Computed values

MACE-MPA-0 (machine-learned potential) gives ScPtPdIn [F4̄3m] a modulus of rigidity (Hill average) of 27.34 GPa, a Hill-averaged Young's modulus of 76.21 GPa, an elastic constant C11 of 126.3 GPa, an elastic constant C12 of 116.3 GPa, an elastic constant C44 of 68.99 GPa and a Poisson's ratio (Hill) of 0.394.